Calculated properties

Calculations on an intermediate of the gas-phase oxidative addition Pt(acac)2 + CH4 → PtH(acac)2(CH3) (singlet, with both the old and the new bonds; acac: acetylacetonate) with ωB97X-D3(BJ) yield an interatomic distance R(C-H) for the bond cleaved during the reaction of 1.16 angstrom, a Mayer bond order of the C–H bond broken in the reaction of 0.76, a d(Pt–C) for the bond formed by the reaction of 2.34 angstrom, a Mayer bond order of the Pt–C bond formed in the reaction of 0.32, a d(Pt–H) for the bond formed by the reaction of 1.80 angstrom and a Mayer bond order of the Pt–H bond formed in the reaction of 0.27.